When the reaction CH2CCCHCHC* + O* → CHCCCHCHC* + OH* on the Rh(211) surface is calculated with harmonic transition-state theory on r2SCAN+rVV10//rev-vdW-DF2 (remark: the same calculation in rev-vdW-DF2 missed its lab check on barriers; the slab's lower magnetic state isn't used), the log10 of the forward rate constant in s⁻¹ at 200 °C, per site at unit coverages is 1.2, the log10 of the forward rate constant in s⁻¹ at 300 °C, per site at unit coverages is 3.3, the log10 of the forward rate constant in s⁻¹ at 400 °C, per site at unit coverages is 4.8 and the log10 of the reverse rate constant in s⁻¹ at 300 °C, per site at unit coverages is 0.6.
We ran harmonic transition-state theory on optB88-vdW//rev-vdW-DF2 on the dissociation of adsorbed SiH3Br into adsorbed SiH2Br and adsorbed H on the Si-terminated (021) surface of C49-TiSi2 (indexed with a < c < b) (remark: the same calculation in rev-vdW-DF2 missed its lab check on barriers; the saddle has no imaginary mode on a rigid slab) and found that its log10 of the forward rate constant in s⁻¹ at 200 °C is 11.9, its log10 of the forward rate constant in s⁻¹ at 300 °C is 11.9, its log10 of the forward rate constant in s⁻¹ at 400 °C is 12.0, its log10 of the reverse rate constant in s⁻¹ at 300 °C, per site at unit coverages is 3.1 and its common logarithm of the reaction probability per molecule striking the surface from the gas at 300 °C is -1.6.
When *CHCCHCO → *CCCHCO + *H on CoSi2(111) (Si-terminated) is calculated with harmonic transition-state theory on RPBE//rev-vdW-DF2, the log10 of the forward rate constant in s⁻¹ at 200 °C is 0.2, the log10 of the forward rate constant in s⁻¹ at 300 °C is 2.6, the log10 of the forward rate constant in s⁻¹ at 400 °C is 4.3, the log10 of the reverse rate constant in s⁻¹ at 300 °C, per site at unit coverages is 7.0 and the common logarithm of the reaction probability per molecule striking the surface from the gas at 300 °C is -1.9.
When the reaction SiCH2CHCH2* → CH2CHCH2* + Si* on Si-terminated PtSi(011) (axes b < a < c) is calculated with harmonic transition-state theory on optB88-vdW//rev-vdW-DF2 (remark: the same calculation in rev-vdW-DF2 missed its lab check on barriers), the log10 of the forward rate constant in s⁻¹ at 200 °C is 7.2, the log10 of the forward rate constant in s⁻¹ at 300 °C is 8.3, the log10 of the forward rate constant in s⁻¹ at 400 °C is 9.2 and the log10 of the reverse rate constant in s⁻¹ at 300 °C, per site at unit coverages is 9.7.
When the reaction NiH(tmeda)Cl* + H* → Ni(tmeda)Cl* + H2* on Al/Ni-terminated NiAl(110) (tmeda: tetramethylethylenediamine) is calculated with harmonic transition-state theory on r2SCAN+rVV10//rev-vdW-DF2 (remark: the same calculation in rev-vdW-DF2 missed its lab check on barriers; only an estimate, as no saddle converged; further bonds break past the saddle), the log10 of the forward rate constant in s⁻¹ at 200 °C, per site at unit coverages is 2.3, the log10 of the forward rate constant in s⁻¹ at 300 °C, per site at unit coverages is 4.4, the log10 of the forward rate constant in s⁻¹ at 400 °C, per site at unit coverages is 5.9 and the log10 of the reverse rate constant in s⁻¹ at 300 °C, per site at unit coverages is 9.9.
When the reaction Ir(cyclo[CCH2CH2CHCHCH2CH2CH])* → Ir* + cyclo[CCH2CH2CHCHCH2CH2CH]* on Ir(111) precovered with 3.9 O per nm² (in-plane cell area 1.03 nm²) is calculated with harmonic transition-state theory on rev-vdW-DF2 (remark: this method missed its lab check on clean surfaces' barriers; the saddle has no imaginary mode on a rigid slab; the layer rearranges into a higher form than its reference, and a lower one may exist; the barrier may be too low, as DFT didn't follow the whole path; DFT didn't follow the whole path), the log10 of the forward rate constant in s⁻¹ at 200 °C is -8.0, the log10 of the forward rate constant in s⁻¹ at 300 °C is -4.3, the log10 of the forward rate constant in s⁻¹ at 400 °C is -1.6 and the log10 of the reverse rate constant in s⁻¹ at 300 °C, per site at unit coverages is 1.7.
When the dissociation of adsorbed SiHCl3 into adsorbed SiHCl2 and Cl on Mo(110) is calculated with harmonic transition-state theory on RPBE//rev-vdW-DF2 (remark: the path may rise further; it probably has a faster way to split; only an estimate, as no saddle converged; further bonds break past the saddle; the reactant is unbound in this method, so this means little), the log10 of the forward rate constant in s⁻¹ at 200 °C is 13.0, the log10 of the forward rate constant in s⁻¹ at 300 °C is 13.1 and the log10 of the forward rate constant in s⁻¹ at 400 °C is 13.1.
When surface decomposition of SiHF* to SiF* + H* on the Si termination of tetragonal-phase MoSi2(112) is calculated with harmonic transition-state theory on RPBE//rev-vdW-DF2 (remark: the surface itself rearranges), the log10 of the forward rate constant in s⁻¹ at 200 °C is 5.3, the log10 of the forward rate constant in s⁻¹ at 300 °C is 6.5, the log10 of the forward rate constant in s⁻¹ at 400 °C is 7.4 and the log10 of the reverse rate constant in s⁻¹ at 300 °C, per site at unit coverages is 5.0.